Calculated properties

[r2SCAN meta-GGA] bixbyite In2O3, pair made of hydrogen in an interstitial position and a gallium atom occupying an indium lattice site, charge +1, on the In site with 6 O at 2.13 to 2.23 Å, atom: In with 6 O at 2.16 to 2.21 Å, 2.3 Å from the defect: ground-state q_Bader(In) = 1.94 e, Δq_Bader(In) relative to the pristine bulk = 0.00 e